Simulation summary

Al2SeS [P3m1] by r2SCAN with independent particles and HSE06's gap, at long wavelengths => static birefringence Δn (IPA) 0.194, long-wavelength refractive index (IPA) 2.89
monoclinic InSe₂ [C2/m] by r2SCAN with independent particles and HSE06's gap, at long wavelengths => static birefringence Δn (IPA) 0.461, long-wavelength refractive index (IPA) 3.05
monoclinic copper germanium sulphide by an independent-particle absorption spectrum (r2SCAN, shifted to HSE06's gap) => static birefringence Δn (IPA) 0.117, variation of the optical absorption onset with polarisation 0.12 eV, long-wavelength refractive index (IPA) 3.08, ion-clamped dielectric constant within the independent-particle approximation (IPA) 9.47, calculated offset of the absorption edge above Eg 0.05 eV
monoclinic ZrVO₄ [P2/c] by r2SCAN with independent particles and HSE06's gap, at long wavelengths => static birefringence Δn (IPA) 0.124, long-wavelength refractive index (IPA) 2.26
tetragonal Ga₄GeSb₂Se [I4̄] by r2SCAN with independent particles and G0W0's gap, at long wavelengths => static birefringence Δn (IPA) 0.039, long-wavelength refractive index (IPA) 3.61